| Compound | Symmetry | Case | Functional | WF [eV] |
|---|---|---|---|---|
| tetragonal Zn5Zr2Sc (100) | #139 | 11.1 Å thick | hybrid DFT (HSE06) | 4.0 |